DFT results

clean GaAs(110) surface, reaction Al(CH3)3(g) → Al(CH3)2* + CH3* (dissociative adsorption; Al(CH3)2 goes to the As atom and CH3 to the Ga atom) at two bonded surface atoms (bare Ga and bare As), 1.35 nm² cell; r2SCAN+rVV10; length of the new Al-As bond in the product: 2.44 Å; length of the new C-Ga bond in the product: 1.97 Å